DFT results

We ran DFT (r2SCAN) on C15b NdMgNi4 (remark: 4f moments left out; the magnetic order is undecided) and found that its largest atomic moment is 0.22 μB, its magnetisation is 0.09 T, its size of the spin polarisation at Fermi level is 49 % and its lead of parallel spins over the best other order is 2 meV per magnetic atom.
We ran r2SCAN+rVV10 on Mg4MnO5 (I4/m) and found that its largest atomic moment is 4.10 μB, its magnetisation is 0.00 T and its lead of parallel spins over the best other order is -38 meV per magnetic atom.
We ran DFT (r2SCAN) on LiSc3Al2 (Fd-3m) (remark: the magnetic order is undecided) and found that its largest atomic moment is 0.14 μB, its magnetisation is 0.07 T, its size of the spin polarisation at Fermi level is 28 % and its lead of parallel spins over the best other order is 2 meV per magnetic atom.
When Tl2Cu3SnO6 (P-3m1) is calculated with r2SCAN+U+rVV10, the largest atomic moment is 0.64 μB, the magnetisation is 0.00 T and the lead of parallel spins over the best other order is -3 meV per magnetic atom.
When Co2Ni2Cu (R3m) is calculated with DFT (r2SCAN) (remark: the magnetic order is undecided), the largest atomic moment is 1.99 μB, the magnetisation is 1.09 T, the size of the spin polarisation at Fermi level is 69 % and the lead of parallel spins over the best other order is 0.4 meV per magnetic atom.
When Na2Ni7O14 (R-3) is calculated with r2SCAN+U, the largest atomic moment is 1.60 μB, the magnetisation is 0.00 T and the lead of parallel spins over the best other order is -5 meV per magnetic atom.
We ran r2SCANh on Ti4Sn11WO32 (Fmm2) and found that its largest atomic moment is 0.64 μB and its magnetisation is 0.00 T.
We ran r2SCAN+rVV10 on LiGdMg2(BF4)8 (P-1) (remark: the magnetic order is undecided) and found that its largest atomic moment is 6.84 μB, its magnetisation is 0.17 T and its lead of parallel spins over the best other order is 0.0 meV per magnetic atom.